First-principles data

When the band of the N-H stretch of hydrogen-bonded NH bonded to three Al (one mode per cell) at the reacting site after the step N-H* + HfCl4 → N-HfCl3* + HCl on AlN(10$\bar{1}$0) surface with each top-layer Al capped by one NH$_{2}$ and each top-layer N by one H (cell area 0.9 nm²) is calculated with r2SCAN+rVV10 (remark: noisy force constants; the product may have lower forms; rough for a hydrogen-bonded group), the anharmonic wavenumber (Morse estimate) is 2930 cm-1.
We ran r2SCAN+rVV10 on the band of the O-H stretch of weakly hydrogen-bonded OH bonded to Si (one mode per cell) at the reacting site before the step O-HfCl3* + H2S → O-HfCl2(SH)* + HCl (earlier: HfCl4 binds at O-H and loses Cl as HCl) on α-cristobalite SiO2(101) with 4.9 single silanols per nm² (1.6 nm² cell) (remark: such values missed their lab check in r2SCAN+rVV10; rough for a hydrogen-bonded group) and found that its anharmonic wavenumber (Morse estimate) is 3417 cm-1.
We ran r2SCAN+rVV10 on the band of the symmetric N-H stretch of weakly hydrogen-bonded NH2 bonded to Si (one mode per cell) at the reacting site after the step N-H* + SiH3(NiPr2) → N-SiH3* + HNiPr2 on β-Si3N4(0001) with 6.0 NH2 and 6.0 NH per nm² (1.5 nm² cell) (remark: such values missed their lab check in r2SCAN+rVV10; the product may have lower forms; rough for a hydrogen-bonded group) and found that its anharmonic wavenumber (Morse estimate) is 3341 cm-1.
We ran r2SCAN+rVV10 on the band of the O-H stretch of hydrogen-bonded OH bonded to two Hf (the lower in wavenumber of 2 such; one mode per cell) at the reacting site after the step O-H* + HfCl4 → O-HfCl3* + HCl on (001) facet of monoclinic HfO$_{2}$ hydroxylated to 7.6 bridging OH sites per nm² (cell area 1.1 nm²) (remark: such values missed their lab check in r2SCAN+rVV10; the product may have lower forms; rough for a hydrogen-bonded group) and found that its anharmonic wavenumber (Morse estimate) is 2737 cm-1.